DFT results

1. Ge5Si5C2 (P1), neutral Ge vacancy (site 1 of 5), 48-atom cell, from the pure elements: SOGGA (remark: doubtful: it includes the strain energy of another functional's geometry) E$_{form}$ -0.16 eV
2. CdPb$_4$S$_3$Se$_2$ (R3m), (11$\bar{2}$0) surface, 8.3 Å film: r²SCAN surface energy σ 0.26 J/m^2
3. Ge$_7$Si (Pm), neutral $\mathrm{Si_{Ge}}$ (site 6 of 7), 32-atom cell, Si-rich: MACE-MPA-0 (machine-learned potential) E$_{form}$ 0.05 eV
4. YFeC (P42/mmc), Lu substituting for Y, 1 in 8: r2SCAN+rVV10 ΔE$_{sub}$ -0.03 eV